DFT results

Task: estimate the r2SCAN meta-GGA result for ZrTi6N7 in C2/m.
Answer: formation energy -2.0 eV/atom